Computed values

When CoPt2Cu2 (R3m, no. 160) is calculated with PET-OMat-S (machine-learned potential), the volume is 13 Å³/atom.
We ran MACE-MPA-0 (machine-learned potential) on CaZn3O4 (R3m, no. 160) and found that its volume is 14 Å³/atom.